Calculated properties

When SrRe2N4 (Cmm2) is calculated with r2SCAN, the magnetization M is 0.0 μB per atom.
When C1b MnPtSn is calculated with r2SCAN, the calculated density is 10.25 g/cm3 and the cohesive energy per atom is 4.61 eV per atom.
We ran r2SCAN on Ta3Mo3N4 (P4mm) and found that its E_form is -0.9 eV per atom.
When Y3RhIr2Sn3 (P-62m) (no spin) is calculated with r2SCAN, the shear modulus μ is 51 GPa and the Young modulus is 134 GPa.